Calculated properties

the sublimation 1/2 Ga2I6(s) → GaI3(g), molecular crystal, space group P21/c, 2 formula units per primitive cell by rev-vdW-DF2 (remark: this method missed its lab check on differences between like compounds) → zero-point energy difference (gas − solid) -1.3 kJ mol⁻¹